Simulation summary

Formula & Symmetry & System & Functional & Remark & Result \\
\hline
C$_2$GaTi$_3$ MAX phase & - & zinc at an interstitial site & r2SCAN & - & Zn–host binding energy for a single guest atom -0.58 eV; intercalation voltage for one added Zn atom -0.29 V; change in cell volume induced by one extra zinc atom 10.1 Å³; Zn-induced change in net cell magnetic moment (one atom added) 0.00 μ_B \\
N$_2$SiTi$_3$ & P6$_3$/mmc & zinc at an interstitial site & r2SCAN & - & Zn–host binding energy for a single guest atom -2.07 eV; intercalation voltage for one added Zn atom -1.04 V; change in cell volume induced by one extra zinc atom 13.0 Å³; Zn-induced change in net cell magnetic moment (one atom added) 0.00 μ_B \\
CNbTa & P3m1 & zinc at an interstitial site & r2SCAN & - & Zn–host binding energy for a single guest atom -3.96 eV; intercalation voltage for one added Zn atom -1.98 V; change in cell volume induced by one extra zinc atom 16.8 Å³; Zn-induced change in net cell magnetic moment (one atom added) 0.00 μ_B \\
Hf$_2$N$_4$Ti$_3$ & P$\bar{3}$m1 & zinc at an interstitial site & r2SCAN & - & Zn–host binding energy for a single guest atom -2.45 eV; intercalation voltage for one added Zn atom -1.22 V; change in cell volume induced by one extra zinc atom 14.5 Å³; Zn-induced change in net cell magnetic moment (one atom added) 0.00 μ_B \\
HoNi2Al5 & Immm & interstitial Zn & r2SCAN & 4f moments left out & Zn–host binding energy for a single guest atom -1.69 eV; intercalation voltage for one added Zn atom -0.84 V; change in cell volume induced by one extra zinc atom 16.3 Å³; Zn-induced change in net cell magnetic moment (one atom added) 0.00 μ_B \\
Nb3SiC & Cmcm & interstitial Zn & r2SCAN & with one C atom pushed out of its site, with the framework broken & Zn–host binding energy for a single guest atom -5.22 eV \\
α-NbO2 & I41/a & interstitial Zn & r2SCAN & with the framework broken & Zn–host binding energy for a single guest atom -2.55 eV \\
NO$_2$Zr$_6$ & Pnnm & zinc at an interstitial site & LDA & - & Zn–host binding energy for a single guest atom -2.33 eV; intercalation voltage for one added Zn atom -1.17 V; change in cell volume induced by one extra zinc atom 16.9 Å³; Zn-induced change in net cell magnetic moment (one atom added) 0.00 μ_B \\